DFT results

## cubic Mg₄P₆N₁₂Te (space group I-43m, #217)
r2SCAN, at 300 K with vibrations results
volume at 300 K with vibrations by r2SCAN: 13.05 Å³ per atom

## rhombohedral ScMo(BO₃)₂ (space group R-3, #148)
r²SCAN results
formation energy: -2.72 eV/atom

## monoclinic W₂As₄Te₃Se (space group Pm, #6)
r2SCAN+rVV10 results
density: 7.53 g/cm³
energy above competing phases: 31 meV/atom
cohesive energy: 4.04 eV/atom

## Zr3Pt2CuSn3 (space group P3m1)
a learned potential, on a structure that the potential relaxed and DFT didn't results
volume by a learned potential, on a structure that it relaxed and DFT didn't: 20.63 Å³ per atom
formation energy by a learned potential, on a structure that it relaxed and DFT didn't: -0.823 eV per atom
energy above rivals by a learned potential, on a structure that it relaxed and DFT didn't: 69 meV per atom

## rhombohedral Mg₁₄GeO₁₃ (space group R-3m, #166)
r²SCAN results
shear modulus: 120 GPa
Young's modulus: 284 GPa

## tetragonal mercury cadmium tin phosphide HgCdSn₂P₄ (space group I-4, #82)
HSE06 results
calculated least direct gap: 0.80 eV

## ZrTi3 (space group P6/mmm)
r²SCAN results
density: 5.13 g/cm³
energy above competing phases: 34 meV/atom
cohesive energy: 4.90 eV/atom
states at Fermi level: 0.76 per eV per atom

## ZnIn2SiAs4 (space group I-4), carriers: electrons, per-atom: 0.1
r²SCAN results
remark: the doped crystal may be unstable
superconducting temperature with 0.1 electrons per atom in r2SCAN: 3.9 K
superconducting temperature by anisotropic theory with 0.1 electrons per atom in r2SCAN: 4.1 K
electron-phonon coupling λ with 0.1 electrons per atom in r2SCAN: 0.73
logarithmic mean energy of the phonons that couple with 0.1 electrons per atom in r2SCAN: 9.9 meV